First-principles data

Q: What does DFT-HSE06 give for a nanosheet of CuZn2I6 (remark: doubtful: this k-mesh is coarse for a metal)?
A: The E_vac − E_F is 5.75 eV.

Q: What does r²SCAN+rVV10 give for a nanosheet of ReSSe (remark: doubtful)?
A: The E_vac − E_F is 4.42 eV.

Q: What does DFT-HSE06 give for a nanosheet of PtSTe (remark: doubtful: this k-mesh is coarse for a metal)?
A: The E_vac − E_F is 4.04 eV.

Task: estimate the MS2 result for a nanosheet of TiGeS2Se2.
Answer: E_vac − E_F 6.08 eV

Task: estimate the DFT (LDA) result for a nanosheet of MoTe2 (-1% uniaxial strain in its plane, at right angles to a shortest lattice vector).
Answer: E_vac − E_F 4.83 eV

Q: What does DFT-PBEsol give for a sheet of Ge2PbC3 (+1.2% biaxial strain in its plane) (remark: doubtful)?
A: The E_vac − E_F is 4.27 eV.

Task: estimate the DFT (LDA) result for a nanosheet of VS2 (+1.5% uniaxial strain in its plane, at right angles to a shortest lattice vector).
Answer: E_vac − E_F 6.15 eV

Q: What does DFT-PBE give for a sheet of VSe2 (-0.5% uniaxial strain along a shortest lattice vector) (remark: not the ground state)?
A: The E_vac − E_F is 5.00 eV.

Q: What does DFT-PBEsol give for a sheet of TaNb2Te6?
A: The E_vac − E_F is 4.72 eV.

Task: estimate the DFT (LDA) result for a nanosheet of HfSnSe10 (remark: doubtful).
Answer: E_vac − E_F 5.56 eV

Q: What does revPBE give for a sheet of NbTe2?
A: The E_vac − E_F is 4.94 eV.

Task: estimate the DFT-PBEsol result for a nanosheet of SnHfS2Se2 (remark: doubtful).
Answer: E_vac − E_F 5.95 eV